{"compound": "Li(H₂SeO₃)(HSeO₃)", "space_group": "#7", "method": "LAK", "enthalpy of formation [eV/atom]": -1.13, "measured": "formation enthalpy = -1371.7 kJ/mol (single crystal, 298.15 K, solution calorimetry)"}